First-principles data

Interstitial H in SbSe2 (C2/m) was studied in the study of a defect (r²SCAN+rVV10, against HSE06's band edges), where its defect's formation energy in mid-gap, under the growth that favours it equals 1.06 eV.
Interstitial H in CaGa2O4 (P21/c) was studied in the study of a defect (r²SCAN, against HSE06's band edges), where its defect's formation energy in mid-gap, under the growth that favours it equals 0.20 eV.
Within the study of a defect (r²SCAN+rVV10, against HSE06's band edges, with one trapped carrier's self-interaction removed), a Be dopant on an Al site in thiogallate-type CdAl2Se4 is found to have a defect's formation energy in mid-gap, under the growth that favours it of 0.44 eV.
Within the study of a defect (r²SCAN, against HSE06's band edges), a Ca dopant on a La site in BaLa2Ir2H12Te (C2/m, monoclinic) is found to have a defect's formation energy in mid-gap, under the growth that favours it of 1.17 eV.
A Li interstitial defect in Bi2Ti2O7 (Ima2, orthorhombic) was studied in the study of a defect (r²SCAN, against HSE06's band edges, with one trapped carrier's self-interaction removed), where its defect's formation energy in mid-gap, under the growth that favours it equals 0.63 eV and its interstitial's formation energy in mid-gap, from its element equals -1.85 eV.
A H interstitial defect in Be12GeSi8B3C9N3 (P63cm, hexagonal) was studied in the study of a defect (r²SCAN, against HSE06's band edges), where its defect's formation energy in mid-gap, under the growth that favours it equals 2.44 eV.
Interstitial H in KB5C (P31) was studied in the study of a defect (r²SCAN+rVV10, against HSE06's band edges), where its defect's formation energy in mid-gap, under the growth that favours it equals 2.18 eV and its formation energy of interstitial H⁺ at the valence-band top equals 1.13 eV.
Within the study of a defect (r²SCAN+rVV10, against HSE06's band edges, with one trapped carrier's self-interaction removed), an Al dopant on a Si site in Be2SiS2Br4 (Ibam, orthorhombic) is found to have a defect's formation energy in mid-gap, under the growth that favours it of 0.79 eV.